Relaxed structures from a DFT study of these cases:
- an O vacancy with added 2 H near the interface of amorphous HfO2 on amorphous Al2O3
- an O vacancy near the interface of amorphous HfO2 on amorphous Al2O3

They can include metastable forms and reference structures, such as a clean host or a free molecule. Learned potentials proposed many of the starting structures, and made any amorphous part.

A periodic cell (Al52H2Hf40O157, charge +2), relaxed in r2SCAN:
251
Lattice="11 0 0 0 11 0 0 0 23.3476" pbc="T T T"
Al 3.311 7.166 0.04
O 0.757 4.515 0.153
Hf 0.062 6.556 0.25
Hf 1.2 9.5 0.332
Hf 4.699 2.289 0.439
O 2.433 0.167 0.544
O 9.672 3.092 0.515
O 3.764 5.458 0.547
O 7.108 7.25 0.639
Hf 8.176 1.847 0.797
Hf 4.518 9.994 0.994
O 10.055 8.234 1.147
Hf 8.069 8.937 1.065
O 1.74 7.615 1.21
O 4.42 7.83 1.354
O 8.593 10.983 1.464
O 7.496 4.986 1.598
O 0.978 1.933 1.667
Hf 5.397 5.82 1.819
O 6.324 9.814 1.801
O 5.081 3.751 1.948
O 4.424 1.136 2.015
O 10.205 5.649 2.026
Hf 0.064 3.757 2.13
O 0.887 9.894 2.347
O 7.091 1.774 2.643
Hf 2.334 0.708 2.735
O 3.453 9.927 2.712
O 1.678 4.403 2.98
Hf 2.931 7.994 3.119
Hf 10.696 8.349 3.123
O 8.472 9.049 3.157
Hf 8.473 5.295 3.339
Hf 7.403 10.887 3.336
O 3.965 6.289 3.368
O 9.55 3.497 3.538
O 6.613 6.49 3.482
Hf 5.287 2.606 3.646
O 1.202 7.185 3.737
O 3.472 1.8 4.124
O 9.47 7.004 4.177
O 7.075 3.989 4.321
O 1.238 0.86 4.419
O 8.951 0.559 4.503
Hf 2.606 5.112 4.526
O 4.5 4.21 4.562
Hf 7.511 7.973 4.728
O 6.349 9.767 4.706
Hf 8.381 2.517 5.024
O 10.805 9.162 4.979
O 3.246 8.421 5.07
O 6.436 1.601 5.199
Hf 5.785 5.578 5.447
Hf 10.756 0.117 5.469
O 1.856 3.517 5.533
O 7.822 6.042 5.634
O 5.791 7.58 5.867
Hf 2.603 1.623 6.039
O 1.442 6.075 6.046
Hf 4.692 9.309 6.029
O 10.151 5.138 6.118
Hf 10.633 7.222 6.058
O 4.157 0.268 6.162
O 10.319 2.086 6.172
O 8.572 8.667 6.231
O 3.91 5.655 6.575
O 1.411 0.052 6.821
O 4.28 2.796 6.818
O 8.181 3.215 6.875
Hf 0.703 4.181 7.034
Hf 5.658 1.319 7.22
O 0.997 8.227 7.333
O 6.348 5.037 7.356
Hf 8.459 5.159 7.406
O 9.911 10.668 7.431
O 7.722 0.887 7.573
Hf 2.67 6.983 7.558
Hf 7.934 9.89 7.6
O 5.892 10.176 7.69
O 9.64 6.975 7.817
O 1.704 2.503 7.862
O 3.744 8.72 7.894
Hf 9.46 1.824 8.053
Hf 4.705 4.233 8.162
O 10.124 3.845 8.416
O 1.624 5.401 8.433
Hf 0.669 9.98 8.358
O 4.014 0.988 8.8
O 5.969 2.721 8.839
O 4.121 6.022 9.23
O 0.028 0.893 9.383
O 8.415 9.267 9.379
Hf 4.325 10.086 9.415
O 8.347 5.539 9.459
Hf 2.16 1.76 9.696
O 2.142 10.453 9.703
O 3.53 3.536 9.751
Hf 9.445 7.365 9.82
O 0.059 8.664 9.9
O 8.871 2.199 9.973
O 5.794 8.569 9.997
Hf 2.363 5.194 10.283
O 2.312 7.293 10.299
O 5.897 0.107 10.422
Hf 9.485 4.095 10.416
O 1.116 3.631 10.488
Hf 5.357 2.085 10.704
Hf 4.466 7.355 10.8
O 10.493 5.948 10.932
Hf 7.26 9.689 11.064
O 3.659 9.171 11.233
Hf 10.162 0.96 11.301
O 3.58 1.49 11.312
O 5.592 4.159 11.351
H 6.597 4.212 11.409
Hf 1.52 9 11.38
O 8.347 7.837 11.45
O 8.267 0.306 11.748
O 1.181 1.439 11.732
H 8.015 4.244 11.68
O 10.176 2.953 12.04
O 3.456 5.79 12.119
O 10.91 10.144 12.058
Al 0.921 3.235 12.215
O 5.905 6.732 12.169
O 6.342 1.954 12.592
Al 10.702 6.21 12.672
Al 2.662 1.188 12.814
Al 5.185 5.232 12.763
O 1.014 7.466 12.805
Al 7.442 7.327 12.915
O 0.846 4.889 13.018
O 6.917 9.131 12.989
O 2.067 10.366 13.217
Al 8.011 1.343 13.264
O 2.274 2.94 13.382
O 8.995 6.087 13.366
Al 2.484 6.611 13.534
O 9.816 0.839 13.587
O 4.141 0.617 13.719
Al 0.268 10.676 13.826
O 6.511 4.54 13.865
O 3.477 8.073 13.941
Al 5.564 1.515 14.13
Al 8.253 4.548 14.073
O 8.574 2.83 14.203
Al 3.534 9.944 14.267
O 4.493 5.676 14.423
O 6.981 0.482 14.527
Al 6.804 9.719 14.65
Al 1.572 4.075 14.693
O 6.773 7.257 14.705
O 0.87 1.185 14.84
Al 10.193 2.143 14.849
Al 4.877 7.473 14.949
O 2.029 5.815 15.077
O 10.826 3.845 15.24
O 5.133 9.407 15.195
O 10.744 9.649 15.172
Al 5.462 4.472 15.297
O 5.24 2.691 15.472
O 8.161 9.185 15.655
O 8.391 5.174 15.806
O 3.032 10.727 15.807
Al 8.162 7.34 15.92
Al 2.167 1.293 16.045
O 2.385 3.153 16.004
O 9.953 7.076 16.119
O 9.628 1.236 16.268
Al 10.242 5.187 16.405
Al 9.288 10.424 16.355
Al 0.039 8.458 16.465
O 4.273 7.21 16.601
Al 2.321 6.257 16.817
O 5.869 4.878 16.962
O 1.61 7.918 17.134
Al 4.265 10.268 17.061
Al 5.536 2.286 17.251
O 0.725 5.508 17.318
O 7.254 2.838 17.403
Al 7.66 4.67 17.395
O 5.356 0.601 17.49
O 7.332 7.117 17.484
O 8.022 0.003 17.615
Al 8.555 1.672 17.574
O 10.345 9.694 17.606
O 2.525 1.502 17.746
Al 2.552 3.342 17.792
Al 5.567 7.534 17.773
O 9.574 4.389 17.917
O 3.193 5.125 17.91
O 5.469 9.245 17.947
O 2.913 10.046 18.247
O 4.423 3.112 18.439
Al 4.894 4.928 18.512
Al 6.749 10.312 18.608
Al 2.066 8.63 18.704
O 1.151 3.516 18.914
Al 0.176 5.035 19.004
O 7.628 5.134 19.125
O 9.169 2.061 19.151
O 5.285 6.557 19.177
Al 10.665 10.367 19.226
Al 2.658 0.493 19.287
Al 7.98 7.01 19.28
O 7.567 8.902 19.446
O 0.827 0.632 19.54
O 9.699 6.927 19.497
Al 8.825 3.845 19.618
O 0.645 8.986 19.685
O 1.105 6.259 19.953
O 3.042 7.917 19.955
O 6.681 0.44 20.087
Al 0.956 2.304 20.193
O 2.715 1.995 20.298
O 5.337 4.429 20.3
Al 3.95 3.199 20.436
O 9.429 10.767 20.388
Al 8.256 1.267 20.524
O 10.288 4.239 20.539
Al 10.979 7.553 20.467
O 3.766 10.652 20.557
Al 2.676 6.315 20.794
O 7.832 3.034 20.864
Al 5.722 6.108 20.995
O 7.245 7.029 20.998
O 2.962 4.537 21.136
Al 7.234 8.778 21.169
Al 3.971 8.891 21.152
Al 5.28 0.308 21.271
O 5.056 2.245 21.451
O 5.647 9.393 21.555
Al 6.384 3.497 21.652
O 4.319 6.975 21.73
O 0.468 2.418 21.913
Al 9.549 10.633 22.135
O 0.077 8.093 22.177
O 8.487 1.02 22.308
Al 10.386 3.881 22.35
O 6.408 5.114 22.416
O 1.94 6.361 22.448
O 8.382 9.317 22.425
O 9.456 5.552 22.72
O 3.115 8.97 22.797
Al 2.511 4.57 22.919
O 0.093 10.96 22.879
O 5.185 0.394 23.054
O 2.828 2.804 23.238
Al 1.35 1.553 23.274
O 6.629 2.739 23.308
Al 7.794 5.736 23.335

A periodic cell (Al52H2Hf40O157, charge +1, net moment 1 μB), relaxed in r2SCAN:
251
Lattice="11 0 0 0 11 0 0 0 23.3476" pbc="T T T"
Al 3.304 7.165 0.033
O 0.758 4.51 0.153
Hf 0.048 6.546 0.257
Hf 1.197 9.495 0.34
Hf 4.705 2.281 0.431
O 2.428 0.159 0.542
O 9.678 3.07 0.516
O 3.758 5.459 0.536
O 7.1 7.256 0.632
Hf 8.177 1.825 0.81
Hf 4.514 9.994 0.999
Hf 8.063 8.939 1.112
O 1.741 7.601 1.183
O 10.038 8.205 1.166
O 4.417 7.836 1.339
O 8.591 10.962 1.475
O 7.481 4.973 1.599
O 0.989 1.928 1.671
Hf 5.366 5.817 1.839
O 6.305 9.815 1.848
O 5.07 3.748 1.929
O 4.415 1.131 2.001
O 10.186 5.617 2.022
Hf 0.065 3.749 2.146
O 0.88 9.85 2.352
O 7.057 1.752 2.591
Hf 2.343 0.714 2.749
O 3.439 9.927 2.697
O 1.658 4.407 3.005
Hf 2.892 7.99 3.089
Hf 10.664 8.327 3.154
O 8.44 9.021 3.189
Hf 8.441 5.237 3.347
O 3.91 6.278 3.319
Hf 7.359 10.892 3.397
O 9.54 3.448 3.537
O 6.597 6.443 3.506
Hf 5.285 2.62 3.63
O 1.173 7.16 3.716
O 3.463 1.833 4.106
O 9.433 6.942 4.181
O 7.067 3.928 4.341
O 1.246 0.836 4.429
O 8.982 0.529 4.454
O 4.495 4.23 4.556
Hf 2.593 5.131 4.559
Hf 7.487 7.902 4.738
O 6.421 9.721 4.824
Hf 8.39 2.462 5.047
O 3.22 8.415 5.011
O 10.775 9.13 4.995
O 6.449 1.487 5.059
Hf 10.763 0.092 5.478
O 1.863 3.495 5.513
Hf 5.728 5.517 5.586
O 7.776 5.972 5.699
O 5.765 7.526 5.869
O 4.149 0.192 6.008
Hf 2.63 1.617 6.06
O 10.086 5.059 6.086
O 1.385 6.044 6.061
Hf 10.563 7.16 6.091
Hf 4.639 9.231 6.051
O 10.264 2.027 6.198
O 8.621 8.483 6.268
O 3.863 5.674 6.606
O 1.414 0.018 6.819
O 4.325 2.756 6.828
O 8.112 3.163 6.892
Hf 0.671 4.134 7
Hf 5.633 1.179 7.101
O 7.716 0.791 7.321
Hf 8.422 5.079 7.421
O 0.921 8.189 7.35
O 9.897 10.564 7.429
O 6.321 5.004 7.491
Hf 7.914 9.794 7.527
Hf 2.595 6.928 7.676
O 5.862 10.103 7.692
O 1.653 2.466 7.798
O 9.665 6.767 7.903
O 3.702 8.685 7.877
Hf 9.366 1.711 8.087
Hf 0.677 9.954 8.342
O 10.09 3.795 8.393
Hf 4.783 4.058 8.4
O 1.492 5.348 8.435
O 3.81 0.777 8.587
O 5.905 2.339 8.769
O 8.229 8.922 9.23
O 0.042 0.918 9.325
O 4.099 5.943 9.272
Hf 4.292 9.982 9.434
Hf 2.195 1.678 9.586
O 8.215 5.449 9.609
O 3.243 3.526 9.661
Hf 9.508 7.388 9.834
O 2.114 10.354 9.765
O 8.717 2.276 9.927
O 10.984 8.718 9.925
O 2.241 7.324 9.985
O 5.766 8.521 10.057
Hf 2.24 5.219 10.301
O 5.905 0.031 10.368
Hf 9.741 3.978 10.385
O 0.875 3.712 10.511
O 5.749 4.07 10.453
Hf 5.625 1.999 10.771
Hf 4.502 7.19 10.849
Al 7.013 5.128 10.896
O 10.508 5.951 10.952
Hf 7.329 9.673 10.99
Hf 10.116 0.757 11.228
O 3.752 1.524 11.199
O 3.625 9.005 11.267
Hf 1.528 8.917 11.377
O 8.504 7.908 11.53
O 1.271 1.405 11.577
O 8.152 0.366 11.846
H 8.159 4.299 11.754
O 6.293 6.459 11.808
O 10.12 2.735 11.987
O 3.26 5.947 12.014
O 10.931 10.102 12.112
Al 0.872 3.103 12.199
Al 2.756 1.187 12.67
O 6.403 2.244 12.712
Al 10.777 6.189 12.698
O 1.102 7.405 12.796
Al 7.481 7.324 12.905
O 6.836 9.087 12.935
O 0.695 4.718 13.052
O 2.099 10.441 13.196
Al 8.108 1.391 13.323
H 6.529 3.743 13.325
O 2.244 2.856 13.351
O 9.072 6.092 13.404
O 4.24 0.612 13.605
Al 2.756 6.598 13.615
O 9.824 0.796 13.659
O 6.677 4.551 13.896
Al 0.31 10.7 13.854
O 3.526 8.189 13.988
Al 5.57 1.559 14.166
O 8.662 2.874 14.231
Al 8.435 4.604 14.213
Al 3.561 10.005 14.235
O 6.994 0.531 14.491
O 4.419 5.892 14.461
Al 6.829 9.764 14.582
Al 1.53 4.071 14.651
O 6.813 7.245 14.683
O 0.845 1.205 14.913
Al 10.229 2.129 14.917
Al 4.912 7.561 15.005
Al 5.382 4.641 15.149
O 1.97 5.818 15.056
O 5.197 9.483 15.243
O 10.786 9.663 15.193
O 10.804 3.859 15.325
O 5.204 2.841 15.357
O 8.183 9.223 15.597
O 3.062 10.792 15.755
O 8.423 5.238 15.879
Al 8.176 7.391 15.932
Al 2.194 1.334 16.036
O 2.385 3.193 15.981
O 9.961 7.112 16.158
O 9.594 1.239 16.301
Al 9.308 10.433 16.345
Al 10.256 5.217 16.473
Al 0.059 8.48 16.477
O 4.324 7.367 16.67
Al 2.275 6.267 16.796
O 5.856 4.907 16.887
Al 4.34 10.313 16.988
Al 5.496 2.419 17.135
O 1.627 7.94 17.122
O 5.289 0.748 17.229
O 7.241 2.862 17.353
Al 7.627 4.665 17.383
O 0.725 5.542 17.366
O 7.346 7.205 17.505
Al 8.494 1.657 17.581
O 10.342 9.707 17.618
O 8.015 10.976 17.623
O 2.496 1.546 17.74
Al 2.543 3.385 17.774
Al 5.599 7.649 17.834
O 3.195 5.182 17.872
O 9.596 4.39 17.957
O 5.531 9.371 18.028
O 2.964 10.075 18.194
O 4.41 3.174 18.4
Al 4.892 4.991 18.46
Al 2.118 8.661 18.676
Al 6.893 10.243 18.724
O 1.173 3.55 18.939
Al 0.17 5.055 19.047
O 9.133 2.061 19.14
O 7.625 5.14 19.1
O 5.316 6.591 19.182
Al 10.693 10.381 19.231
Al 2.687 0.51 19.25
Al 8.012 6.985 19.299
O 0.855 0.641 19.543
O 9.735 6.887 19.512
O 7.661 8.86 19.533
Al 8.836 3.849 19.611
O 0.68 8.991 19.664
O 3.065 7.927 19.938
O 1.127 6.267 19.969
O 6.707 0.443 20.088
Al 1.001 2.313 20.197
O 2.755 2.001 20.279
O 5.359 4.441 20.268
Al 3.98 3.217 20.4
O 9.453 10.779 20.394
Al 8.274 1.283 20.543
Al 0.012 7.567 20.466
O 3.78 10.654 20.54
O 10.288 4.236 20.556
Al 2.696 6.322 20.793
O 7.853 3.052 20.878
Al 5.721 6.095 20.998
O 7.266 6.98 21.021
O 2.988 4.541 21.127
Al 3.978 8.898 21.146
Al 7.251 8.717 21.244
Al 5.289 0.31 21.259
O 5.075 2.246 21.423
O 5.665 9.381 21.529
Al 6.394 3.493 21.655
O 4.322 6.975 21.723
O 0.486 2.413 21.909
Al 9.549 10.621 22.145
O 0.073 8.099 22.178
O 8.482 1.005 22.312
Al 10.385 3.87 22.362
O 6.385 5.101 22.426
O 1.939 6.354 22.436
O 8.394 9.305 22.457
O 9.442 5.541 22.729
O 3.115 8.97 22.783
Al 2.512 4.568 22.909
O 0.088 10.957 22.89
O 5.186 0.382 23.039
O 2.836 2.8 23.229
Al 1.355 1.549 23.28
O 6.636 2.721 23.298
Al 7.777 5.733 23.342

A periodic cell (Al52H2Hf40O157, charge +1, net moment 1 μB), relaxed in r2SCAN:
251
Lattice="11 0 0 0 11 0 0 0 23.3476" pbc="T T T"
Al 7.774 5.73 0.004
Al 3.299 7.167 0.036
O 0.752 4.511 0.154
Hf 0.043 6.547 0.261
Hf 1.192 9.497 0.339
Hf 4.7 2.283 0.429
O 2.423 0.161 0.539
O 9.671 3.073 0.519
O 3.755 5.461 0.537
O 7.088 7.248 0.647
Hf 8.171 1.826 0.806
Hf 4.509 9.995 1
Hf 8.054 8.938 1.108
O 1.731 7.604 1.192
O 10.027 8.204 1.165
O 4.411 7.838 1.341
O 8.585 10.96 1.47
O 7.48 4.969 1.607
O 0.983 1.929 1.671
Hf 5.367 5.822 1.838
O 5.068 3.749 1.926
O 6.299 9.815 1.851
O 4.41 1.13 1.999
O 10.183 5.616 2.026
Hf 0.058 3.747 2.147
O 0.87 9.858 2.349
O 7.052 1.75 2.583
Hf 2.341 0.717 2.745
O 3.431 9.926 2.699
O 1.658 4.409 2.998
Hf 2.888 7.99 3.096
Hf 10.658 8.336 3.149
O 8.439 9.022 3.186
O 3.907 6.279 3.316
Hf 8.443 5.238 3.355
Hf 7.359 10.894 3.395
O 9.538 3.446 3.543
O 6.594 6.441 3.512
Hf 5.288 2.62 3.624
O 1.165 7.17 3.732
O 3.468 1.834 4.104
O 9.438 6.948 4.179
O 7.066 3.922 4.345
O 8.99 0.527 4.446
O 1.253 0.836 4.428
Hf 2.599 5.12 4.55
O 4.499 4.233 4.55
Hf 7.497 7.903 4.74
O 6.422 9.717 4.821
O 6.452 1.479 5.045
O 3.234 8.405 5.019
O 10.778 9.132 4.996
Hf 8.393 2.454 5.051
Hf 10.769 0.096 5.476
O 1.865 3.491 5.508
Hf 5.744 5.512 5.576
O 7.792 5.962 5.681
O 5.777 7.518 5.876
O 4.156 0.186 6.011
Hf 2.64 1.616 6.056
O 10.112 5.066 6.079
O 1.415 6.041 6.065
Hf 10.597 7.164 6.078
Hf 4.655 9.229 6.052
O 10.274 2.024 6.196
O 8.625 8.483 6.271
O 3.886 5.646 6.628
O 1.429 0.02 6.816
O 4.336 2.751 6.813
O 8.131 3.171 6.892
Hf 0.69 4.138 7.004
Hf 5.646 1.179 7.094
O 7.735 0.797 7.273
O 0.949 8.188 7.349
Hf 8.444 5.086 7.409
O 9.918 10.56 7.427
O 6.344 5.008 7.483
Hf 7.933 9.804 7.53
Hf 2.625 6.921 7.676
O 5.879 10.105 7.698
O 1.674 2.473 7.798
O 9.691 6.773 7.893
O 3.723 8.682 7.883
Hf 9.373 1.709 8.085
Hf 0.698 9.952 8.336
O 10.107 3.799 8.389
Hf 4.797 4.067 8.376
O 1.5 5.362 8.446
O 3.828 0.782 8.595
O 5.929 2.347 8.745
O 8.24 8.914 9.23
O 0.064 0.923 9.318
O 4.107 5.945 9.271
Hf 4.306 9.988 9.435
Hf 2.203 1.675 9.59
O 8.231 5.46 9.596
O 3.268 3.521 9.659
Hf 9.527 7.39 9.822
O 2.128 10.357 9.765
O 8.737 2.281 9.926
O 0.008 8.715 9.925
O 2.285 7.327 10.017
O 5.776 8.492 10.084
Hf 2.263 5.205 10.301
O 5.913 0.03 10.36
Hf 9.757 3.983 10.379
O 5.757 4.085 10.426
O 0.892 3.711 10.513
Hf 5.607 2.01 10.755
Al 7.035 5.119 10.872
Hf 4.469 7.202 10.856
O 10.509 5.953 10.957
Hf 7.335 9.673 10.977
Hf 10.135 0.772 11.217
O 3.739 1.516 11.202
O 3.634 9.025 11.277
Hf 1.535 8.934 11.392
O 8.512 7.91 11.517
O 1.27 1.41 11.587
O 8.203 0.324 11.827
H 8.171 4.302 11.75
O 6.314 6.393 11.895
O 10.126 2.745 11.985
O 3.271 5.932 12.029
O 10.94 10.111 12.111
Al 0.876 3.11 12.206
O 6.429 2.141 12.624
Al 2.757 1.193 12.68
Al 10.768 6.189 12.703
O 1.1 7.405 12.799
Al 7.521 7.362 12.91
O 6.849 9.102 12.927
O 0.688 4.723 13.06
O 2.103 10.444 13.204
Al 8.093 1.397 13.284
H 6.215 5.238 13.252
O 2.248 2.868 13.354
O 9.046 6.099 13.4
O 4.236 0.636 13.62
Al 2.743 6.601 13.621
O 9.822 0.818 13.651
O 6.591 4.635 13.931
Al 0.305 10.715 13.856
O 3.529 8.19 13.982
Al 5.596 1.593 14.113
O 8.624 2.886 14.222
Al 8.359 4.605 14.185
Al 3.573 10.018 14.242
O 6.997 0.54 14.487
O 4.414 5.883 14.466
Al 6.826 9.775 14.58
Al 1.524 4.071 14.658
O 6.809 7.287 14.678
O 0.842 1.214 14.911
Al 10.208 2.142 14.908
Al 4.91 7.564 15.006
O 1.963 5.821 15.061
Al 5.32 4.603 15.207
O 5.192 9.49 15.24
O 10.78 9.669 15.188
O 10.807 3.848 15.331
O 5.219 2.805 15.386
O 8.177 9.234 15.603
O 3.073 10.806 15.765
O 8.409 5.218 15.869
Al 8.164 7.403 15.933
Al 2.19 1.341 16.033
O 2.399 3.201 15.981
O 9.946 7.111 16.149
O 9.591 1.25 16.299
Al 9.3 10.446 16.347
Al 10.238 5.208 16.462
Al 0.045 8.482 16.473
O 4.31 7.356 16.664
Al 2.261 6.268 16.801
O 5.837 4.903 16.912
Al 4.326 10.313 17.009
O 1.612 7.94 17.124
Al 5.499 2.389 17.17
O 5.302 0.72 17.346
O 7.235 2.865 17.377
Al 7.615 4.674 17.388
O 0.707 5.543 17.361
O 7.333 7.19 17.5
Al 8.5 1.669 17.586
O 10.335 9.71 17.614
O 8.012 10.989 17.625
O 2.489 1.549 17.74
Al 2.535 3.385 17.78
Al 5.584 7.631 17.831
O 3.182 5.181 17.879
O 9.582 4.395 17.958
O 5.508 9.347 18.023
O 2.942 10.076 18.199
O 4.397 3.17 18.413
Al 4.878 4.984 18.48
Al 2.1 8.66 18.68
Al 6.85 10.27 18.699
O 1.159 3.55 18.937
Al 0.158 5.056 19.043
O 9.14 2.063 19.148
O 7.615 5.147 19.108
O 5.3 6.588 19.188
Al 10.679 10.381 19.23
Al 2.674 0.512 19.253
Al 7.998 6.997 19.298
O 0.842 0.643 19.54
O 9.719 6.901 19.513
O 7.632 8.877 19.511
Al 8.824 3.853 19.614
O 0.665 8.993 19.667
O 3.05 7.928 19.941
O 1.113 6.268 19.97
O 6.697 0.445 20.095
Al 0.983 2.314 20.195
O 2.737 2.002 20.284
O 5.345 4.442 20.28
Al 3.964 3.215 20.409
O 9.442 10.774 20.396
Al 8.266 1.281 20.541
Al 10.998 7.569 20.47
O 3.768 10.656 20.541
O 10.277 4.24 20.558
Al 2.683 6.324 20.796
O 7.838 3.049 20.871
Al 5.715 6.101 21.003
O 7.253 6.998 21.017
O 2.973 4.543 21.128
Al 3.966 8.899 21.147
Al 7.239 8.737 21.225
Al 5.278 0.311 21.261
O 5.062 2.248 21.431
O 5.651 9.385 21.534
Al 6.384 3.497 21.654
O 4.312 6.977 21.725
O 0.476 2.416 21.91
Al 9.541 10.62 22.146
O 0.067 8.1 22.181
O 8.48 1.008 22.31
Al 10.378 3.873 22.364
O 6.387 5.106 22.426
O 1.931 6.358 22.441
O 8.38 9.307 22.454
O 9.437 5.544 22.733
O 3.106 8.97 22.786
Al 2.506 4.57 22.912
O 0.082 10.958 22.889
O 5.183 0.384 23.042
O 2.829 2.802 23.23
Al 1.349 1.551 23.279
O 6.63 2.725 23.296
